Simulation summary

We ran WC on rhombohedral Li₂TaSbO₆ in R-3 and found that its directional harmonic mean hole mass ⟨1/mh*⟩⁻¹ is 2.221 mₑ.
We ran r²SCAN on rhombohedral Li₂TaNbO₆ in R-3 and found that its calculated band gap Eg is 3.20 eV.